At the r2SCAN level, Al substituting for Cd (AlCd) in tetragonal CdBeGe2As4 (#82) (sublattice concentration 1/5) shows a calculated largest gap near EF of 0.644 eV and a calculated electronic gap between occupied and empty levels of 0.000 eV.
According to LDA, Ni substituting for Pt (NiPt) in rhombohedral Pd3PtSr2 (#166) (sublattice concentration 1/4) (remark: doubtful: it includes the strain energy of another functional's geometry) has a substitutional energy of 1.31 eV.